At the HSE06 + Boltzmann transport with a constant mean free path level, NbNiAs (space group Pnma) (r2SCAN structure, axes b < a < c) (remark: the same calculation in r2SCAN missed its lab check) shows an apparent carrier conc. n_Hall at 295 K (from magnitude of avg. RH) of 0.301 ×10²² cm⁻³ and a Hall mobility per nm of mean free path at 295 K of 3.89 cm²/Vs. At the r2SCAN + Boltzmann transport with a constant mean free path level, V3GeC (space group Cmcm) (r2SCAN structure, axes a < c < b) (remark: this method missed its lab check; so anisotropic that a polycrystal's value can lie far from the mean) shows an apparent carrier conc. n_Hall at 295 K (from magnitude of avg. RH) of 2.13 ×10²² cm⁻³ and a Hall mobility per nm of mean free path at 295 K of 1.94 cm²/Vs.